Simulation summary

Formula	Symmetry	Case	Theory	Result
VWIrPt	Pmmm, #47	-	r2SCAN	formation energy per atom -0.43 eV per atom
ZnCd<sub>5</sub>S<sub>4</sub>Te<sub>2</sub>	P1, #1	-	HSE06	computed electronic band gap 1.40 eV
MgCdZnO<sub>3</sub>	R3m, #160	-	PBEsol	isotropic shear modulus μ (Hill approximation) 28.07 GPa; Hill-averaged Young's modulus 78.04 GPa; C<sub>11</sub> 157.5 GPa; C<sub>12</sub> 93.56 GPa; C<sub>13</sub> 94.22 GPa
Ti<sub>4</sub>SnGeAs<sub>2</sub>Te<sub>4</sub>	I-42m, #121	4.5 GPa	r2SCAN+D3(BJ)	a 5.384 Å; lattice parameter c 15.92 Å; volumetric mass density 7.504 g/cm3; ⟨d<sub>NN</sub>⟩ 2.748 Å; minimum first-shell distance around Ti 2.698 Å; maximum first-shell Ti–neighbour separation r<sub>max</sub> 2.985 Å